RPBE on rescaled r2SCAN geometries run on nickel monosilicide in Pnma, unsupported (010) film with a thickness of 1.84 nm, made, 11 atomic planes, ordered array of 3.5 F adatoms per nm² on the upper surface, at 300 K, current flow in the [001] direction (remark: not checked against measurements) finished: ballistic conductance per width (Fermi level shifted by -0.2 eV) = 8.94 G₀/nm, ballistic conductance per width (Fermi level shifted by -0.1 eV) = 8.44 G₀/nm, ballistic conductance per width (Fermi level shifted by +0.1 eV) = 7.94 G₀/nm, ballistic conductance per width (Fermi level shifted by +0.2 eV) = 7.76 G₀/nm
r2SCAN-D4//ωB97X-D3(BJ) run on dissociative electron ionisation of an isolated BrF3 molecule into BrF2⁺, atomic fluorine and 2 outgoing electrons (remark: not checked against measurements) finished: thermochemical threshold energy at 0 K = 13.09 eV
r2SCAN + Boltzmann transport with a constant mean free path run on Heusler Ni2ZrIn in Fm-3m, r2SCAN structure (remark: not checked against measurements) finished: transverse orbital magnetoresistance Δρ/ρ (averaged over three axes, with field times mean free path at 100 T nm) = 1.5 %, transverse orbital magnetoresistance Δρ/ρ (averaged over three axes, with field times mean free path at 1000 T nm) = 43 %, longitudinal orbital magnetoresistance Δρ/ρ (averaged over three axes, with field times mean free path at 100 T nm) = 1.1 %, longitudinal orbital magnetoresistance Δρ/ρ (averaged over three axes, with field times mean free path at 1000 T nm) = 17 %
r2SCAN+rVV10 run on Sn-doped, O-deficient polar orthorhombic Pca2_1 Hf0.5Zr0.5O2 with Sn on 6.25% of cation sites and uncompensated vacancies on 1.56% of O sites, unstressed, one Hf15Zr15Sn2O63 special quasi-random structure, single-domain, long axis labelled 1, positive 3 along the polarization relative to the fluorite parent phase (remark: not checked against measurements) finished: elastic constant C44 = 87 GPa, elastic constant C55 = 85 GPa, elastic constant C66 = 121 GPa